crystal; symmetry; system; functional; remark; conduction band minimum below the vacuum level [eV]
Al2SeS; -; As substituting for Se in a sheet, 1 in 9; GGA-PBEsol; -; 5.11
MoSTe; No. 8; two-dimensional structure, 3-layer; r2SCAN meta-GGA; doubtful; 4.06
HSeY; No. 187; (11-20) facet, 9.5 Å slab; GGA-PBEsol; -; 3.13
ferroelectric LiTaO3; R3c; (11-20) surface, 7.7 Å film; PW91; -; 4.11
wurtzite ClCu; No. 186; (11-20) facet, 3.7 Å slab; PBE+D3(BJ); -; 3.17
PbSeO3; P21/m; (001) surface, 6.4 Å film; GGA-PBE; -; 2.25
wurtzite MgSe; No. 186; (11-20) facet, 4.2 Å slab; PW91; -; 2.98
AlCl3; No. 12; two-dimensional structure, 3-layer; PBE+D3(BJ); -; 2.56